Q: What does GGA-PBEsol give for a (0 0 1) slab of HfSe$_{2}$ (P2$_{1}$/c, monoclinic) (9.9 Å slab)?
A: The ionization energy is 5.33 eV.

Task: estimate the LDA result for a freestanding sheet of 1T-HfS$_{2}$ (P$\bar{3}$m1, trigonal) (number of layers: 4).
Answer: ionization energy 6.35 eV

Task: estimate the PBE+D2 result for a (0 0 1) slab of rock-salt ScN (Fm$\bar{3}$m, cubic) (9.0 Å slab).
Answer: ionization energy 3.54 eV

Task: estimate the LDA result for a (110) film of PbS (about 8 Å thick, with Sn for the outermost Pb).
Answer: ionization energy 5.20 eV

Q: What does GGA-PBE give for a (11$\bar{2}$0) slab of Al$_{2}$Ga$_{3}$P$_{2}$As$_{3}$ (R3m, rhombohedral) (8.0 Å slab)?
A: The ionization energy is 5.23 eV.

Q: What does LAK give for a (1 0 0) slab of AlB$_{2}$N$_{3}$ (I$\bar{4}$m2, tetragonal) (8.1 Å slab)?
A: The ionization energy is 5.61 eV.

Q: What does GGA-PBE give for a (1 0 0) slab of β-Ga$_{2}$O$_{3}$ (C2/m, monoclinic) (12.1 Å slab)?
A: The ionization energy is 7.04 eV.

Q: What does LDA give for a freestanding sheet of ordered Sn$_{0.25}$Ge$_{0.75}$I$_{2}$ (R$\bar{3}$m, rhombohedral) (1L nanosheet)?
A: The ionization energy is 5.74 eV.

Q: What does GGA-PBEsol give for a freestanding sheet of ordered PtSe$_{1.25}$S$_{0.75}$ (remark: doubtful)?
A: The ionization energy is 5.77 eV.

Q: What does HSEsol give for the (11-20) surface of Al3NPAs (P3m1) (5.5 Å film)?
A: The ionization energy is 5.75 eV.

Q: What does LDA give for the (11-20) surface of SnGe2 (P-3m1) (4.3 Å film, hydrogen-capped)?
A: The ionization energy is 4.83 eV.

Task: estimate the r2SCAN+D3(BJ) result for a (0 1 0) slab of Al$_{5}$PAs$_{3}$Sb (Cm, monoclinic) (6.1 Å slab).
Answer: ionization energy 5.46 eV